| Formula | Space group | Case | Functional | ε_s |
|---|---|---|---|---|
| monoclinic Sc2AlGaN4 | C2/m, #12 | - | r2SCAN meta-GGA | 35.6 |
| tetragonal SrCu2O2 | I4_1/amd, #141 | under uniaxial strain of +2% in the [001] direction | DFT (PBEsol) | 13.9 |
| cubic CsKS | F-43m, #216 | - | DFT (PBEsol) | 7.2 |
| orthorhombic InAl4P5 | Imm2, #44 | - | DFT (PBEsol) | 11.1 |